Relaxed structures from a DFT study of N on As's site at the B core of the 30° Shockley partial in BAs (F-43m)

They can include metastable forms and reference structures, such as a clean host or a free molecule. Learned potentials proposed many of the starting structures, and made any amorphous part.

The defect in the perfect supercell (As287B288N), relaxed in r2SCAN:
576
Lattice="17.5808 -16.5754 0 17.5808 16.5754 0 0 0 13.5337" pbc="T T T"
As 17.574 -14.509 -0.001
B 19.529 -13.815 -0.001
As 13.673 -11.745 -0.001
As 19.533 -11.742 -0.001
B 15.626 -11.053 0
B 21.487 -11.048 -0.001
As 9.768 -8.98 0
As 15.628 -8.98 0
As 21.49 -8.977 -0.001
B 11.721 -8.289 0
B 17.581 -8.288 0
B 23.444 -8.282 -0.001
As 11.721 -6.216 0
As 17.582 -6.215 0
B 7.813 -5.526 0
B 13.675 -5.524 0
B 19.536 -5.525 0
As 7.812 -3.453 0
As 13.675 -3.452 0
As 19.541 -3.453 0
B 3.9 -2.763 -0.001
B 9.766 -2.761 0
B 15.63 -2.76 0
As 3.903 -0.691 -0.001
As 9.766 -0.688 0
As 15.629 -0.688 0
As 21.494 -0.693 -0.001
B 5.857 0.002 0
B 11.72 0.004 0
B 17.583 0.001 0
As 5.859 2.075 0
As 11.72 2.077 0
As 17.582 2.073 0
As 23.445 2.067 -0.001
B 7.813 2.769 -0.001
B 13.672 2.77 -0.001
B 19.536 2.762 0
B 31.251 2.757 -0.001
As 7.816 4.844 -0.001
As 19.535 4.834 0
As 25.397 4.828 0.001
B 15.626 5.53 -0.001
B 21.489 5.523 0
B 27.349 5.523 0
As 15.624 7.602 -0.001
As 21.488 7.595 0
B 17.579 8.289 -0.001
B 23.442 8.285 0
As 17.576 10.361 -0.001
As 23.44 10.358 0
B 19.53 11.05 -0.001
B 13.668 11.054 0.006
As 28.34 -3.464 1.616
B 16.601 -13.815 1.691
As 16.603 -11.742 1.691
As 22.464 -11.739 1.691
B 12.697 -11.054 1.691
B 18.557 -11.05 1.691
As 12.698 -8.981 1.691
As 18.559 -8.978 1.691
As 24.419 -8.974 1.69
B 8.791 -8.29 1.692
B 14.651 -8.289 1.691
B 20.514 -8.286 1.691
B 26.372 -8.28 1.69
As 8.79 -6.217 1.692
As 14.652 -6.216 1.692
As 20.516 -6.214 1.691
As 26.375 -6.21 1.687
B 10.744 -5.525 1.692
B 16.606 -5.524 1.692
B 22.471 -5.525 1.689
B 28.332 -5.521 1.693
As 4.878 -3.454 1.691
As 10.743 -3.452 1.692
As 16.608 -3.452 1.692
As 22.497 -3.455 1.675
B 6.833 -2.762 1.691
B 12.698 -2.76 1.692
B 18.564 -2.762 1.692
B 24.471 -2.765 1.665
B 30.277 -2.771 1.693
As 0.967 -0.693 1.689
As 6.835 -0.689 1.691
As 12.697 -0.687 1.692
As 18.562 -0.69 1.692
As 24.432 -0.701 1.683
As 30.274 -0.697 1.687
B 2.923 -0.001 1.69
B 8.789 0.003 1.691
B 14.651 0.004 1.692
B 20.517 -0.002 1.691
B 26.391 -0.05 1.665
B 32.225 -0.004 1.69
As 26.385 2.042 1.675
As 2.926 2.071 1.691
As 8.789 2.077 1.691
As 14.65 2.077 1.691
As 20.514 2.07 1.692
As 32.229 2.068 1.691
B 4.881 2.764 1.691
B 10.743 2.77 1.69
B 16.605 2.765 1.692
B 22.468 2.758 1.691
B 28.327 2.756 1.689
As 10.742 4.845 1.689
As 16.603 4.837 1.691
As 22.466 4.831 1.692
As 28.325 4.829 1.691
B 6.837 5.529 1.691
B 12.691 5.547 1.683
B 18.558 5.525 1.692
B 24.42 5.519 1.692
As 12.687 7.63 1.678
As 18.556 7.598 1.691
As 24.419 7.593 1.692
B 14.647 8.294 1.69
B 20.51 8.287 1.692
As 14.646 10.363 1.691
As 20.508 10.359 1.691
B 22.462 11.049 1.692
B 16.597 11.051 1.69
As 16.57 13.12 1.678
B 18.535 13.812 1.683
B 27.352 -2.765 3.347
As 17.578 -14.505 3.383
B 19.532 -13.813 3.383
As 13.674 -11.743 3.383
As 19.534 -11.741 3.383
B 15.627 -11.051 3.383
B 21.488 -11.049 3.383
As 9.768 -8.982 3.383
As 15.629 -8.979 3.383
As 21.489 -8.977 3.383
B 11.721 -8.289 3.383
B 17.583 -8.287 3.383
B 23.443 -8.286 3.383
As 11.721 -6.216 3.383
As 17.584 -6.214 3.383
As 23.446 -6.215 3.382
B 7.812 -5.526 3.384
B 13.675 -5.524 3.384
B 19.54 -5.524 3.383
B 25.4 -5.525 3.381
As 7.81 -3.453 3.384
As 13.676 -3.451 3.384
As 19.55 -3.453 3.379
As 25.407 -3.455 3.376
As 31.25 -3.455 3.384
B 3.897 -2.763 3.38
B 9.765 -2.761 3.384
B 15.632 -2.76 3.384
B 21.512 -2.764 3.375
As 3.901 -0.691 3.382
As 9.765 -0.688 3.383
As 15.629 -0.687 3.384
As 21.498 -0.694 3.38
As 27.354 -0.702 3.375
As 33.203 -0.693 3.382
B 5.856 0.001 3.383
B 11.719 0.004 3.383
B 17.585 0.001 3.384
B 23.453 -0.008 3.379
B 29.303 -0.005 3.381
B 35.156 -0.001 3.383
As 5.858 2.073 3.383
As 11.719 2.078 3.382
As 17.582 2.073 3.384
As 23.448 2.063 3.38
As 29.302 2.067 3.382
B 25.405 2.741 3.375
B 7.812 2.765 3.383
B 13.671 2.772 3.38
B 19.537 2.761 3.384
B 31.254 2.76 3.383
As 7.813 4.838 3.383
As 13.669 4.848 3.379
As 19.535 4.834 3.384
As 25.401 4.82 3.379
B 9.766 5.531 3.383
B 15.626 5.529 3.382
B 21.489 5.522 3.384
B 27.35 5.52 3.383
As 9.767 7.603 3.382
As 15.624 7.6 3.382
As 21.487 7.595 3.384
B 11.718 8.296 3.383
B 17.578 8.29 3.382
B 23.442 8.283 3.384
As 11.72 10.364 3.384
As 17.576 10.361 3.382
As 23.44 10.357 3.384
B 19.53 11.05 3.382
B 13.673 11.051 3.385
As 19.52 13.121 3.379
B 15.619 13.812 3.383
B 16.603 -13.814 5.075
As 16.604 -11.742 5.075
As 22.464 -11.74 5.075
B 12.698 -11.053 5.075
B 18.558 -11.05 5.075
As 12.698 -8.98 5.075
As 18.559 -8.978 5.075
As 24.419 -8.976 5.075
B 8.791 -8.291 5.075
B 14.652 -8.288 5.075
B 20.513 -8.287 5.075
B 26.371 -8.284 5.075
As 8.79 -6.217 5.075
As 14.653 -6.215 5.075
As 20.516 -6.215 5.075
As 26.374 -6.213 5.075
B 10.743 -5.525 5.075
B 16.608 -5.524 5.075
B 22.471 -5.525 5.075
B 28.327 -5.524 5.075
As 4.874 -3.454 5.075
As 10.743 -3.452 5.075
As 16.613 -3.452 5.075
As 22.478 -3.454 5.075
As 28.33 -3.457 5.075
B 6.83 -2.762 5.075
B 12.698 -2.76 5.075
B 18.573 -2.762 5.075
B 24.432 -2.765 5.075
B 30.278 -2.765 5.075
As 0.971 -0.692 5.075
As 6.833 -0.69 5.075
As 12.697 -0.687 5.075
As 18.565 -0.691 5.075
As 24.426 -0.696 5.075
As 30.277 -0.694 5.075
B 2.925 -0.001 5.075
B 8.788 0.002 5.075
B 14.65 0.006 5.075
B 20.521 -0.004 5.075
B 26.378 -0.012 5.075
B 32.229 -0.002 5.075
As 2.928 2.072 5.075
As 8.788 2.075 5.075
As 14.648 2.081 5.075
As 20.517 2.068 5.075
As 26.378 2.059 5.075
As 32.23 2.07 5.075
B 4.881 2.763 5.075
B 10.742 2.767 5.075
B 16.604 2.766 5.075
B 22.472 2.755 5.075
B 28.327 2.757 5.075
As 10.742 4.84 5.075
As 16.602 4.837 5.075
As 22.468 4.828 5.075
As 28.326 4.83 5.075
B 6.836 5.527 5.075
B 12.695 5.532 5.075
B 18.557 5.526 5.075
B 24.424 5.51 5.075
As 12.695 7.603 5.075
As 18.555 7.598 5.075
As 24.421 7.588 5.075
B 14.649 8.29 5.075
B 20.509 8.287 5.075
As 14.649 10.361 5.075
As 20.507 10.36 5.075
B 22.461 11.049 5.075
B 16.601 11.051 5.075
As 16.598 13.122 5.075
B 18.55 13.812 5.075
As 17.578 -14.505 6.767
B 19.532 -13.813 6.767
As 13.674 -11.743 6.767
As 19.534 -11.741 6.767
B 15.627 -11.051 6.767
B 21.488 -11.049 6.767
As 9.768 -8.982 6.767
As 15.629 -8.979 6.767
As 21.489 -8.977 6.767
B 11.721 -8.289 6.767
B 17.583 -8.287 6.767
B 23.443 -8.286 6.767
As 11.721 -6.216 6.767
As 17.584 -6.214 6.767
As 23.446 -6.215 6.768
B 7.812 -5.526 6.767
B 13.675 -5.524 6.767
B 19.54 -5.524 6.768
B 25.4 -5.525 6.77
As 7.81 -3.453 6.766
As 13.676 -3.451 6.766
As 19.55 -3.453 6.771
As 25.407 -3.455 6.775
As 31.25 -3.455 6.766
B 3.897 -2.763 6.77
B 9.765 -2.761 6.767
B 15.632 -2.76 6.766
B 21.512 -2.764 6.775
B 27.352 -2.765 6.803
As 3.901 -0.691 6.768
As 9.765 -0.688 6.767
As 15.629 -0.687 6.766
As 21.498 -0.694 6.77
As 27.354 -0.702 6.774
As 33.203 -0.693 6.768
B 5.856 0.001 6.768
B 11.719 0.004 6.767
B 17.585 0.001 6.766
B 23.453 -0.008 6.771
B 29.303 -0.005 6.77
B 35.156 -0.001 6.768
As 5.858 2.073 6.767
As 11.719 2.078 6.768
As 17.582 2.073 6.766
As 23.448 2.063 6.77
As 29.302 2.067 6.768
B 25.405 2.74 6.775
B 7.812 2.765 6.767
B 13.671 2.772 6.77
B 19.537 2.761 6.766
B 31.254 2.76 6.767
As 7.813 4.838 6.767
As 13.669 4.848 6.771
As 19.535 4.834 6.766
As 25.401 4.82 6.771
B 9.766 5.531 6.768
B 15.626 5.529 6.768
B 21.489 5.522 6.766
B 27.35 5.52 6.768
As 9.767 7.603 6.768
As 15.624 7.6 6.768
As 21.487 7.595 6.766
B 11.718 8.296 6.767
B 17.578 8.29 6.768
B 23.442 8.283 6.766
As 11.72 10.364 6.766
As 17.576 10.361 6.768
As 23.44 10.357 6.766
B 19.529 11.05 6.768
B 13.673 11.051 6.766
As 19.52 13.121 6.771
B 15.619 13.812 6.767
B 16.601 -13.815 8.459
As 16.603 -11.742 8.459
As 22.464 -11.739 8.459
B 12.697 -11.054 8.459
B 18.557 -11.05 8.459
As 12.698 -8.981 8.459
As 18.559 -8.978 8.459
As 24.419 -8.974 8.46
B 8.791 -8.29 8.458
B 14.651 -8.289 8.459
B 20.514 -8.286 8.459
B 26.372 -8.28 8.46
As 8.79 -6.217 8.458
As 14.652 -6.216 8.458
As 20.516 -6.214 8.459
As 26.375 -6.21 8.463
B 10.744 -5.525 8.458
B 16.606 -5.524 8.458
B 22.471 -5.525 8.461
B 28.332 -5.521 8.457
As 4.878 -3.454 8.459
As 10.743 -3.452 8.458
As 16.608 -3.452 8.458
As 22.497 -3.455 8.476
As 28.34 -3.464 8.534
B 6.833 -2.762 8.459
B 12.698 -2.76 8.458
B 18.564 -2.762 8.459
B 24.471 -2.765 8.485
B 30.277 -2.771 8.457
As 0.967 -0.693 8.461
As 6.835 -0.689 8.459
As 12.697 -0.688 8.458
As 18.562 -0.69 8.459
As 24.432 -0.701 8.467
As 30.274 -0.697 8.463
B 2.923 -0.001 8.46
B 8.789 0.003 8.459
B 14.651 0.004 8.458
B 20.517 -0.002 8.459
B 26.391 -0.05 8.485
B 32.225 -0.004 8.46
As 26.385 2.042 8.475
As 2.926 2.071 8.46
As 8.789 2.077 8.459
As 14.65 2.077 8.459
As 20.514 2.07 8.459
As 32.229 2.068 8.46
B 4.881 2.764 8.459
B 10.743 2.77 8.46
B 16.605 2.765 8.459
B 22.468 2.758 8.459
B 28.327 2.756 8.461
As 10.742 4.845 8.461
As 16.603 4.837 8.459
As 22.466 4.831 8.459
As 28.325 4.829 8.459
B 6.837 5.529 8.459
B 12.691 5.547 8.467
B 18.558 5.525 8.459
B 24.42 5.519 8.459
As 12.687 7.63 8.472
As 18.556 7.598 8.459
As 24.419 7.593 8.458
B 14.647 8.294 8.46
B 20.51 8.287 8.459
As 14.646 10.363 8.459
As 20.508 10.359 8.459
B 22.462 11.049 8.459
B 16.597 11.051 8.46
As 16.57 13.12 8.472
B 18.535 13.812 8.467
As 19.541 -3.453 10.15
As 25.397 4.828 10.15
B 13.668 11.054 10.144
As 17.574 -14.509 10.151
B 19.529 -13.815 10.151
As 13.673 -11.745 10.151
As 19.533 -11.742 10.151
B 15.626 -11.053 10.151
B 21.487 -11.048 10.151
As 9.768 -8.98 10.15
As 15.628 -8.98 10.151
As 21.49 -8.977 10.151
B 11.721 -8.289 10.15
B 17.581 -8.288 10.15
B 23.444 -8.282 10.151
As 11.721 -6.216 10.15
As 17.582 -6.215 10.15
As 23.444 -6.214 10.152
B 7.813 -5.526 10.15
B 13.675 -5.524 10.15
B 19.536 -5.525 10.15
B 25.393 -5.522 10.156
As 7.812 -3.453 10.15
As 13.675 -3.452 10.15
As 25.463 -3.464 10.205
As 31.17 -3.464 10.179
B 3.9 -2.763 10.151
B 9.766 -2.761 10.15
B 15.63 -2.76 10.15
B 21.496 -2.764 10.152
As 27.381 -0.752 10.205
As 3.903 -0.69 10.151
As 9.766 -0.688 10.15
As 15.629 -0.688 10.15
As 21.494 -0.693 10.151
As 33.191 -0.699 10.155
B 5.857 0.002 10.151
B 11.72 0.004 10.15
B 17.583 0.001 10.15
B 23.448 -0.005 10.153
B 29.298 0 10.156
B 35.15 -0.005 10.153
As 5.859 2.075 10.151
As 11.72 2.077 10.15
As 17.582 2.073 10.15
As 23.445 2.067 10.151
As 29.301 2.068 10.152
B 7.813 2.769 10.151
B 13.672 2.77 10.151
B 19.536 2.762 10.15
B 25.399 2.755 10.152
B 31.251 2.757 10.151
As 7.816 4.844 10.151
As 13.671 4.845 10.152
As 19.535 4.834 10.15
B 9.768 5.539 10.153
B 15.626 5.53 10.151
B 21.489 5.523 10.15
B 27.349 5.523 10.15
As 9.769 7.616 10.154
As 15.624 7.602 10.151
As 21.488 7.595 10.15
B 11.704 8.339 10.177
B 17.579 8.289 10.151
B 23.442 8.285 10.15
As 11.702 10.443 10.179
As 17.576 10.361 10.151
As 23.44 10.358 10.15
B 19.53 11.05 10.151
As 19.524 13.122 10.152
B 15.574 13.812 10.177
B 27.513 -2.88 10.434
B 16.589 -13.83 11.842
As 16.596 -11.751 11.842
As 22.47 -11.73 11.842
B 12.697 -11.052 11.842
B 18.553 -11.056 11.842
As 12.698 -8.979 11.842
As 18.556 -8.982 11.842
As 24.435 -8.948 11.842
B 8.791 -8.289 11.842
B 14.651 -8.288 11.842
B 20.51 -8.289 11.842
B 26.403 -8.238 11.842
As 8.79 -6.216 11.842
As 14.652 -6.215 11.842
As 20.512 -6.217 11.842
As 26.406 -6.133 11.842
B 10.744 -5.525 11.842
B 16.606 -5.524 11.842
B 22.465 -5.526 11.842
B 28.324 -5.17 11.842
As 4.879 -3.454 11.842
As 10.744 -3.452 11.842
As 16.608 -3.452 11.842
As 22.47 -3.455 11.842
N 28.325 -3.454 11.842
B 29.944 -2.881 11.842
B 6.834 -2.762 11.842
B 12.698 -2.76 11.842
B 18.563 -2.762 11.842
B 24.421 -2.771 11.842
As 30.212 -0.751 11.842
As 0.97 -0.692 11.842
As 6.835 -0.689 11.842
As 12.697 -0.688 11.842
As 18.561 -0.69 11.842
As 24.427 -0.697 11.842
B 2.926 0.001 11.842
B 8.789 0.003 11.842
B 14.651 0.004 11.842
B 20.515 -0.001 11.842
B 26.38 -0.001 11.842
B 32.195 -0.047 11.842
As 32.209 2.045 11.842
As 2.929 2.074 11.842
As 8.79 2.076 11.842
As 14.65 2.077 11.842
As 20.514 2.071 11.842
As 26.375 2.067 11.842
B 4.885 2.769 11.842
B 10.743 2.769 11.842
B 16.605 2.765 11.842
B 22.468 2.759 11.842
B 28.325 2.761 11.842
As 10.743 4.843 11.842
As 16.603 4.837 11.842
As 22.466 4.831 11.842
As 28.325 4.833 11.842
B 6.847 5.545 11.842
B 12.693 5.539 11.842
B 18.558 5.526 11.842
B 24.42 5.52 11.842
As 12.691 7.617 11.842
As 18.556 7.598 11.842
As 24.419 7.593 11.842
B 14.647 8.296 11.842
B 20.51 8.287 11.842
As 14.642 10.366 11.842
As 20.508 10.359 11.842
B 22.462 11.049 11.842
B 16.596 11.051 11.842
As 16.584 13.122 11.842
B 18.544 13.812 11.842
B 27.513 -2.88 13.25
As 23.444 -6.214 13.532
B 25.393 -5.522 13.528
As 25.463 -3.464 13.479
As 31.17 -3.464 13.505
B 21.496 -2.764 13.532
As 27.381 -0.752 13.479
As 33.191 -0.699 13.53
B 23.448 -0.005 13.531
B 29.298 0 13.528
B 35.15 -0.005 13.531
As 29.3 2.068 13.532
B 25.399 2.755 13.532
As 13.671 4.845 13.532
B 9.768 5.539 13.531
As 9.769 7.616 13.53
B 11.704 8.339 13.507
As 11.702 10.443 13.504
As 19.524 13.122 13.532
B 15.574 13.812 13.507
